Calculated properties

freestanding Hf₀.₅Zr₀.₅O₂ membrane with (101) faces and 8 cation layers, derived from the polar oIII polymorph (Pca2_1), polar c axis, alternating Hf/Zr planes, 3 × (O → NH) per 37 Å² surface cell on each side; r²SCAN+rVV10 (remark: not checked against measurements; includes the effect of the field from its faces' net charge; it may have no barrier to the lower form; only metastable); energy above the lowest structure found for this film: 39 meV per cation
freestanding HfO₂ membrane with (010) faces and 5 cation layers, derived from the polar oIII polymorph (Pca2_1), polar c axis, bare surfaces; r²SCAN+rVV10 (remark: not checked against measurements; it may have no barrier to the lower form; only metastable); energy above the lowest structure found for this film: 164 meV per cation